Simulation summary

Crystal	System	Functional	Remark	log10 of the association constant at 25 °C
the aqueous equilibrium [CeF4(H2O)4] + F⁻ ⇌ [CeF5(H2O)2]⁻ + 2 H2O	-	LC-ωPBE-D3(BJ)/SMD//B3LYP-D4 with no outer waters	the same calculation in ωB97M-V/SMD missed its lab check; the method's mean absolute error on like measurements is 8.8 log units	18.2
the aqueous equilibrium [Cu(H2O)4]⁺ + SO3²⁻ ⇌ [Cu(SO3)(H2O)]⁻ + 3 H2O	ligand, in any protonation state: sulfite	r2SCAN-D4/SMD//B3LYP-D4 with no outer waters	the same calculation in ωB97M-V/SMD missed its lab check; the method's mean absolute error on like measurements is 8.8 log units	17.9
the aqueous equilibrium [Ru(H2O)6]²⁺ + C2O4²⁻ ⇌ [Ru(C2O4)(H2O)4] + 2 H2O	ligand, in any protonation state: oxalate	ωB97M-V/C-PCM//B3LYP-D4 with no outer waters	the same calculation in ωB97M-V/SMD missed its lab check	20.9
aqueous complexation reaction [Zn(H2O)6]2+ + CH5N = [Zn(CH5N)(H2O)5]2+ + H2O	ligand, in any protonation state: methylamine	DLPNO-CCSD(T)/CBS//B3LYP-D4 plus ωB97M-V/SMD solvation with no outer waters	the same calculation in ωB97M-V/SMD missed its lab check; the method's mean absolute error on like measurements is 9.5 log units	3.8
the aqueous equilibrium [Cd(H2O)7]²⁺ + C6H5N3 ⇌ [Cd(C6H5N3)(H2O)5]²⁺ + 2 H2O	ligand, in any protonation state: benzotriazole	PBE0-D3(BJ)/SMD//B3LYP-D4 with no outer waters	the same calculation in ωB97M-V/SMD missed its lab check; the method's mean absolute error on like measurements is 8.8 log units	2.4
the aqueous equilibrium [PbF2(H2O)] + F⁻ ⇌ [PbF3]⁻ + H2O	-	r2SCAN-D4/SMD//B3LYP-D4 with no outer waters	the same calculation in ωB97M-V/SMD missed its lab check; the method's mean absolute error on like measurements is 8.8 log units	13.0
conversion of aqueous [Cu(H2O)6]²⁺ to [Cu(H2PO2)(H2O)5]⁺ by uptake of H2PO2⁻ and loss of H2O	ligand, in any protonation state: hypophosphite	PBE0-D3(BJ)/SMD//B3LYP-D4 with no outer waters	the same calculation in ωB97M-V/SMD missed its lab check; the method's mean absolute error on like measurements is 8.8 log units	8.8
aqueous equilibrium [AgCl2]⁻ + Cl⁻ ⇌ [AgCl3]²⁻	-	PBE0-D3(BJ)/SMD//B3LYP-D4 with no outer waters	the same calculation in ωB97M-V/SMD missed its lab check; the method's mean absolute error on like measurements is 8.8 log units	-0.6